ScGa$_2$F$_9$ (scandium gallium fluoride) (P-3m1, no. 164); r2SCAN meta-GGA (remark: doubtful: two programs disagree under PBEsol); hole effective mass (harmonic mean over directions) 2.904 m0; Poisson's ratio ν$_H$ in the Hill approximation 0.298; polycrystalline longitudinal sound velocity 7.454 km s⁻¹
Pt$_2$TeSCl$_4$ (P1, no. 1); rev-vdW-DF2 (remark: doubtful: two programs disagree under rev-vdW-DF2); hole effective mass (harmonic mean over directions) 1.032 m0
NaAgTeI6 (R3); TASK (remark: doubtful); hole effective mass (harmonic mean over directions) 2.794 m0
SiGe3C4 (Amm2); HSE06 hybrid DFT; hole effective mass (harmonic mean over directions) 0.836 m0; E$_{mix}$ (ref. SiC and GeC, both P42/mnm) 9.747 meV per atom